At the LAK on r2SCAN geometries level, an In atom (bonded to 6 O; to 5 O without the defect; 3.89 Å from the defect) at an O vacancy holding two H (charge +2; as one H on metal and a hydroxyl; the missing O was bonded to 2 In and 2 Zn; nearest metals In at 1.9 Å, Zn at 2.1 Å, Zn at 2.2 Å, In at 2.6 Å and Zn at 3.7 Å) in amorphous In-Ga-Zn-O (In:Ga:Zn = 5:1:3) (remark: such values missed their lab check, which had only other elements; a learned potential made the glass) shows a ¹¹⁵In quadrupole coupling C_Q (eQV_zz/h) of 343 MHz.